Crystal, Space group, Case, Method, Remark, Result
B2CS, No. 122, "(110) face, 7.3 Å thick", DFT-HSE06, -, theoretical Eg (direct) 1.705 eV
TiTa4Mo5, No. 123, "(110) face, 9.0 Å thick", HISS, -, theoretical band gap 0.00 eV
SrZn2As2, I4/mmm, -, DFT-PBEsol, -, theoretical band gap 0.00 eV
Ba2AgIn2, No. 12, "(010) face, 7.8 Å thick", DFT-PBEsol, -, γ_surf 0.64 J/m^2
InGeI3, No. 63, -, MACE-MPA-0 (machine-learned potential), -, E_form -0.53 eV per atom
Zr3Cr8Al, No. 156, "V_Cr^{0} (site 2 of 4), supercell of 36 atoms", DFT-PBEsol, -, mean density of states in a window of roughly ±0.4 eV centred on EF 1.018 states/eV per atom
Ag2HfCl6, P-31m, -, SevenNet-l3i5+D3(BJ) (machine-learned potential), -, C44 1.83 GPa; ν_VRH 0.399
ScHf2ZrN4, No. 10, "V_Zr^{0}, 32 atoms per supercell, pure elements as reference", optB88-vdW, doubtful: it includes the strain energy of another functional's geometry, E_form 2.82 eV
Y2Pt9Ag, No. 123, "Y_Pt^{0} (site 4 of 4), supercell of 24 atoms", MS-B86bl, -, mean density of states in a window of roughly ±0.4 eV centred on EF 0.595 states/eV per atom
CuP4, No. 14, "(010) face, 7.3 Å thick", r2SCAN+D3(BJ)-ATM, -, electron work function 5.20 eV
Sr3TiAl2O9, No. 164, -, OFR2, doubtful: it includes the strain energy of another functional's geometry, E_form -2.93 eV per atom
Hf3ZrSeTe7, Cm, -, r2SCAN+D3(BJ), -, length of lattice vector a 15.07 angstrom; lattice constant b 3.956 angstrom; unit-cell parameter c 13.67 angstrom; density ρ 7.308 g cm⁻³; average distance from each atom to its closest neighbor 2.824 angstrom; β (conventional cell) 117.0 deg
HfAu2Zn, -, "film with its surfaces parallel to the (110) planes, ~9 Å thick, outermost Hf replaced by Zr", DFT-HSE06, -, theoretical band gap 0.00 eV
Ca3Au2Ga7, No. 12, "Y_Ca (16-fold site), 1 in every 9 substituted", DFT-r2SCAN, -, substitution energy E_sub -0.51 eV
Ni3RuCo4Si3Ge, Pm, -, PET-OMat-S (machine-learned potential), -, E_form -0.39 eV per atom
InGeTe3, No. 11, "(100) face, 11.1 Å thick", DFT-PBEsol, -, electron work function 4.72 eV
SrTeO3, P21/c, "Ga substituting for Te, 1 in 8", DD-r2SCANH, doubtful, theoretical widest band gap in the vicinity of the Fermi level 3.415 eV
Zn3In, No. 63, "(010) face, 12.6 Å thick", DFT-PBEsol, -, average distance from each atom to its closest neighbor 2.618 angstrom; slab thickness between the outermost nuclei 11.15 angstrom; minimum distance between any two atoms 2.528 angstrom
Mg2Sc2Co, No. 139, "(001) face, 10.0 Å thick", DFT (LDA), -, total magnetic moment per atom 0.00 μ_B/atom
IrCo4Ag3, No. 156, "(11-20) face, 4.0 Å thick", r2SCAN+rVV10, -, mean density of states in a window of roughly ±0.2 eV centred on EF 0.601 states/eV per atom; highest spin moment of any atom 2.182 μ_B
Ti2Bi, No. 139, "(100) face, 6.1 Å thick", DFT-r2SCAN, -, theoretical band gap 0.00 eV
Fe2Ni5, C2/c, "(110) surface, 8.0 Å film", DFT-PBEsol, -, electron work function 4.71 eV
CaCu3SiGe3O12, No. 148, -, DFT-PBEsol, doubtful, hole effective mass (harmonic mean over directions) 4.501 mₑ
monoclinic aluminum niobate, -, "Cd_Nb, with 25% cadmium", DFT-r2SCAN, -, theoretical widest band gap in the vicinity of the Fermi level 2.343 eV; theoretical HOMO-LUMO gap 1.136 eV
CoAuSn6, No. 148, -, DFT-PBEsol, -, E_form -0.05 eV per atom
Hf4IrZn3, No. 47, "N_i^{0}, supercell of 32 atoms", r2SCAN+SOC, -, mean density of states in a window of roughly ±0.4 eV centred on EF 0.481 states/eV per atom
MgAg2SnSe4, No. 82, "Pb_Sn, 1 in every 4 substituted", B1WC, -, theoretical HOMO-LUMO gap 0.903 eV
HfPtSe2Te2, No. 8, "isolated sheet, 1-layer", rVV10, doubtful, ionization potential (IP) 4.98 eV
Ta4V4Fe3Co, P4/nbm, -, DFT-r2SCAN, -, volume per atom 14.1 Å³/atom
YHBrI, No. 187, "La_Y (site 2 of 2), 1 in every 8 substituted", r2SCAN+D3(BJ), -, substitution energy E_sub -0.19 eV
Cr2Co, I4/mmm, "(001) surface, 11.1 Å film", DFT-HSE06, doubtful: it includes the strain energy of another functional's geometry, γ_surf 3.87 J/m^2
PuBi, Fm-3m, "(110) surface, 6.7 Å film", DFT-PBEsol, not the ground state, mean density of states in a window of roughly ±0.2 eV centred on EF 5.748 states/eV per atom; spin polarisation of the electronic states near the Fermi level 90.87 %; highest spin moment of any atom 5.172 μ_B